compound	space group	method	remark	formation energy per atom [eV atom⁻¹]
AlAs₂B₄Sb₃	Imm2	WC	doubtful: it includes the strain energy of another functional's geometry	0.28
CuGaPdRu	Pmmm	DFT (PBEsol)	-	-0.21
Nb2PtAl3	P3m1	BLYP	-	-0.27
Au₃NbSeTe₃	R3m	DFT (r2SCAN)	-	-0.33